Be on In's site next to P on In's site in zinc-blende InP in F-43m (charge +1, atom: P with 4 P at 2.24 to 2.26 Å, part of the defect) was studied in r2SCAN ΔSCF (remark: such values missed their lab check, which had only other elements; one k-point can split like atoms by about 0.3 eV), where its P 2p core-level shift (CLS) referenced to the ideal bulk crystal equals 3.49 eV, its P 2p BE shift due to initial-state effects, relative to the perfect lattice equals 3.34 eV and its ΔE$_{B}$(P 2p) due to final-state effects (vs. the pristine host) equals 0.15 eV.